Formula; System; Theory; Remark; Bader charge of the Zr atom [e]; Total Bader charge of the ligands [e]; Outward displacement of the Zr atom [Å]; Length of the Zr atom's shortest bond to the surface [Å]; Number of the Zr atom's remaining bonds to the surface
β-ZrF4(100) slab with one ZrF4 unit added; added Zr atom (originally bonded to 6 F) carrying 2 N2H4, surface area of 1.54 nm² per cell; r2SCAN+rVV10; a state may be metastable; 2.77; 0.39; 0.03; 2.05; 4
F-terminated m-ZrO2(-111) (18.0 F nm⁻²); "top Zr atom (originally bonded to 6 F; already out on the surface, 6.4 Å from its lattice site) carrying 3 NMe2 (the surface has 3 F fewer), rebuilt surface, 1.33 nm² simulation cell"; r2SCAN+rVV10; "the surface has many rebuilt forms, and lower ones may exist; the surface is metastable, as it has a lower form"; 2.45; -1.55; 0.11; 2.31; 3